Computed values

| formula | symmetry | case | method | remark | result | experiment |
|---|---|---|---|---|---|---|
| melt-quenched amorphous InGaZnO4 (quench rate 3 K/ps) | - | Ga atom (bonded to 5 O; to 4 O without the defect; 3.25 Å from the defect) at an O vacancy holding one H (charge -1; as H on metal; the missing O was bonded to 2 In and 1 Zn; nearest metals Zn at 1.4 Å, Ga at 1.5 Å, In at 2.4 Å, Zn at 2.9 Å and Zn at 3.5 Å) | r2SCAN | such values missed their lab check; a learned potential made the glass; metals trap two of the electrons, and in HSE06 such forms are almost never as stable as charge +1 | ⁷¹Ga C_Q 12.2 MHz; η_Q 0.68 | - |
| dried non-crystalline SiO2 featuring exposed, strained Si sites and free OH groups at an areal density of 1.4 nm⁻² | - | reaction O-H* + HfCl4 → O-HfCl3* + HCl at a full inhibitor layer of butanethiol (bound by BuSH → C4H9S* + H*; 0.7 per nm²), 1.45 nm² of surface per supercell | HSE06-D3(BJ)//r2SCAN+rVV10 | not checked against measurements; one patch of a glass that a learned potential made; the slab has a lower form | ΔE‡ relative to the separated reactants -0.37 eV; transition-state energy relative to the adsorbed state 0.75 eV; inhibitor-induced shift in transition-state energy (inhibited minus uninhibited surface, each at its best site) 0.05 eV; reaction energy to the adsorbed products, relative to the separated reactants -0.51 eV; reaction energy including product desorption, relative to the separated reactants -0.29 eV | - |
| freestanding (100)-oriented monoclinic HfO2 (P21/c) thin film with a thickness of 6 cation layers | - | no adsorbates | r2SCAN+rVV10 | not checked against measurements | σ_surf along the 5.18 Å cell vector (tension-positive convention) 0.78 N/m; surface stress f_⊥ (perpendicular to the 5.18 Å cell edge, positive for tension) -0.33 N/m; abs. shear surface stress (along the 5.18 Å cell axis) 0.00 N/m | - |
| H-terminated Si(111) (one H per surface Si atom) | - | etch step (*Si)Si(OH)3 + H2O(g) → *SiH + Si(OH)4(g) (H2O breaking the last Si-Si back bond; once the site has reacted with 2 H2O), simulation box with 1.15 nm² in-plane area | rev-vdW-DF2//r2SCAN+rVV10 | not checked against measurements | adsorption energy ΔE_ads of the unreacted species (more negative = more strongly bound) -0.48 eV | - |
| AlH3(N(CH3)3)* → AlH2(N(CH3)3)* + H* on Ru(0001) | - | - | harmonic transition-state theory on rev-vdW-DF2 | this method missed its lab check on barriers; it probably has a faster way to split | log10(k_1/s⁻¹), forward step, T = 200 °C 13.0; log10(k_1/s⁻¹), forward step, T = 300 °C 13.1; log10(k_1/s⁻¹), forward step, T = 400 °C 13.1; log10(k_rev/s⁻¹) at 300 °C, per site at unit coverages 12.7; log10 of the probability of reaction per surface impingement from the gas at 300 °C 0.0 | - |
| reaction Co(NO)* → Co* + NO* on Si-terminated CoSi2(111) precovered with 2.7 Co per nm² | - | slab area 1.12 × 10⁻¹⁴ cm² per cell | harmonic transition-state theory on r2SCAN+rVV10//rev-vdW-DF2 | the same calculation in rev-vdW-DF2 missed its lab check on clean surfaces' barriers; may include the slab's own magnetism; the program warned about an electronic state | log10(k_1/s⁻¹), forward step, T = 200 °C -4.6; log10(k_1/s⁻¹), forward step, T = 300 °C -1.6; log10(k_1/s⁻¹), forward step, T = 400 °C 0.6; log10(k_rev/s⁻¹) at 300 °C, per site at unit coverages -1.8 | - |
| Ir | Fm-3m, No. 225 | freestanding [110]-oriented nanowire, 1.24 nm in diameter,, longitudinal transport at 300 K, 23 atoms per period | RPBE on rescaled r2SCAN geometries | not checked against measurements; functionals differ widely on its moments; its moments gain little, and may vanish with more k-points | Sharvin conductance at a Fermi-level offset of -0.2 eV 25.3 G₀; Sharvin conductance at a Fermi-level offset of -0.1 eV 25.1 G₀; Sharvin conductance at a Fermi-level offset of +0.1 eV 25.9 G₀; Sharvin conductance at a Fermi-level offset of +0.2 eV 25.5 G₀ | - |
| gas-phase dissociation Hf(MeCp)2Me(OMe)⁻ → Hf(MeCp)2Me + OCH3⁻ | - | - | ωB97M-V//ωB97X-D3(BJ) | not checked against measurements; more diffuse functions might bind the anion more; the ion is at best metastable | fragmentation energy at 0 K 2.79 eV | - |
| hcp Mg | P63/mmc | - | r2SCAN | not checked against measurements | e-ph coupling constant 0.230; electron–phonon transport coupling parameter λ_tr for current along a 0.201; transport electron-phonon coupling strength λ_tr for current along c 0.199; logarithmically averaged phonon energy ħω_log 20.8 meV | electron–phonon coupling constant 0.29 (hcp, tunnelling, proximity tunnel effect) |
| Si2Cl6/Rh(111), clean surface | - | coverage 1.01 × 10¹⁴ cm⁻², molecular state | rev-vdW-DF2 | the same calculation in r2SCAN+rVV10 missed its lab check; at best metastable, as a reacted form is lower in r2SCAN+rVV10 | E_slab+ads − E_slab − E_ads,free -0.74 eV | - |
| dissociation step *Mo(CO)6 → *Mo(CO)5 + *CO on O/Mo(110) with 11.4 O atoms per nm² already on the surface | - | slab area 1.75 × 10⁻¹⁴ cm² per cell | optB88-vdW//rev-vdW-DF2 | the same calculation in rev-vdW-DF2 missed its lab check on clean surfaces' barriers; the layer has a lower arrangement that the search missed; the layer rearranges into a higher form than its reference, and a lower one may exist | TS energy vs. gas-phase reactant -0.49 eV; E_TS(covered) − E_TS(clean), both relative to the gas phase 3.88 eV | - |
| gaseous NbOBr3⁺ | - | doublet, cation of: tribromooxoniobium | ωB97X-D3(BJ) | - | stockholder (Hirshfeld) charge on Nb 0.88 e; stockholder (Hirshfeld) charge on O -0.26 e; min. signed Hirshfeld charge on one Br atom 0.03 e; max. Hirshfeld charge on one Br atom 0.18 e; Nb Hirshfeld spin population -0.03; O Hirshfeld spin population 0.00 | - |